Computed values

Calculations on Au2NbAl (No. 123) with r²SCAN yield a rigidity modulus of 55.0 GPa, a Young modulus of 149 GPa, a transverse contraction ratio of 0.35, a ρ_calc of 12.8 g/cc, a B of 170 GPa and a universal anisotropy index A^U of 1.2.

Calculations on CaSiB (P-6m2) with r²SCAN yield an ε_1 at 633 nm of 2.5 and an imaginary relative permittivity (2nk) at 633 nm of 4.5.

With r2SCAN+rVV10, we obtain for AuSnGeAs (No. 160) an unscreened Drude plasma frequency ħω_p of 4.87 eV, a lowest principal unscreened plasma frequency of 4.50 eV, an energy of the lowest plasmon mode of 13.13 eV, an α_s (opaque sample) of 49 %, a visible transmittance T_vis at a film thickness of 10 nm of 30 % and a width of the hyperbolic region of 0.00 eV.

Calculations on FePd2Cu (No. 139) with r²SCAN yield a Fe magnetic moment of 3.45 Bohr magnetons, a Pd magnetic moment of 0.29 Bohr magnetons and a Cu magnetic moment of 0.04 Bohr magnetons.